First-principles data

platinum dialuminide (PtAl₂) [No. 225], C1 fluorite lattice, fully relaxed shear along [11̄0] on the (110) plane; r2SCAN (remark: past the first instability in r2SCAN); ε⊥ (normal to the slip plane) at shear strain γ = 14%: 1.0 %; ε⊥ (normal to the slip plane) at shear strain γ = 17.5%: 1.4 %; ε⊥ (normal to the slip plane) at shear strain γ = 21%: 1.7 %; ε⊥ (normal to the slip plane) at shear strain γ = 24.5%: 2.1 %; ε⊥ (normal to the slip plane) at shear strain γ = 28%: 2.4 %; ε⊥ (normal to the slip plane) at shear strain γ = 31.5%: 2.8 %